Task: estimate the DFT (r2SCAN) result for V5Ni (space group Cmmm) (at 1.5 GPa).
Answer: cell volume per atom 12.6 Å³ per atom